Simulation summary

Formula	Space group	Method	ρ_calc [g/cc]	E_compound − E_competing phases [meV/atom]	Cohesive energy (E_coh) [eV per atom]
Cl2O3Si2	I213	r²SCAN+rVV10	1.89	32	5.44